At the B3LYP-D4/C-PCM with no outer waters level, aqueous [Mg(C6H5O7)(H2O)3]⁻ (octahedral, singlet, ligand bound by 1 alcohol OH and 2 carboxyl O, protonated at coordinated alcohol O; ligand, in any protonation state: citrate) shows a highest harmonic wavenumber of 3840 cm-1. At the B3LYP-D4/C-PCM with no outer waters level, Fe(C2O4)2(H2O)2⁻ (aq) (octahedral, sextet, ligand bound by 4 carboxyl O; ligand, in any protonation state: oxalate) shows a highest harmonic wavenumber of 3809 cm-1. At the B3LYP-D4/C-PCM with no outer waters level, [Sn(H3SiO4)(H2O)4]⁺ dissolved in water (roughly square pyramidal, singlet, ligand bound by 1 O, protonated at O ×3; ligand, in any protonation state: silicate) shows a highest harmonic wavenumber of 3844 cm-1. At the B3LYP-D4/C-PCM with no outer waters level, [Ca(C5H7O2)(H2O)5]⁺ dissolved in water (pentagonal bipyramidal, singlet, ligand bound by 2 carbonyl O; ligand, in any protonation state: acetylacetonate) shows a highest harmonic wavenumber of 3852 cm-1.